Simulation summary

crystal, system, functional, remark, result
a shorted capacitor of wurtzite AlN (0001) between Pd(001) electrodes, "8 cation planes thick, fcc Pd strained to fit the film, abrupt single-domain model", RPBE on r2SCAN+rVV10 geometries, not checked against measurements, electric field in the film perpendicular to the interfaces (positive in the polarisation direction) -2.6 MV/cm
gas-phase dissociative ionization e⁻ + GeCl2(NEtMe) → GeCl2⁺ + NEtMe + 2 e⁻, -, CCSD(T)//ωB97X-D3(BJ), not checked against measurements, thermodynamic energy threshold E_thr at 0 K 11.44 eV